## MgIn8 (I4/mmm, tetragonal), Sn_{Mg}, 1 of 4 replaced
r²SCAN results
DOS within ~0.4 eV of EF: 0.437 states/eV per atom